Task: estimate the HSE06-D3(BJ)//r2SCAN+rVV10 with a CCSD(T) cluster correction result for the reaction OH* + AcOH → OAc* + H2O (surface group's replacement) on α-cristobalite SiO2(101) with 4.9 single silanols per nm² (1.63 nm² cell) (remark: not checked against measurements).
Answer: E_ads before reaction (negative = bound) -0.94 eV, E(separated products) − E(separated reactants) -0.08 eV, reaction energy ΔE_r before product desorption, referenced to the separated reactants -0.53 eV and ΔE for desorption of the volatile product 0.45 eV

Q: What does r2SCAN+rVV10 give for the etch step (*Ge)(*GeH)2Ge• + XeF2(g) → (*Ge)(*GeH)2GeF + XeF(g) (the dangling bond taking F from XeF2) on Ge(110), with one H on each top Ge atom (1.36 nm² cell) (remark: not checked against measurements)?
A: The E_ads of the reactant (negative if bound) is -0.31 eV.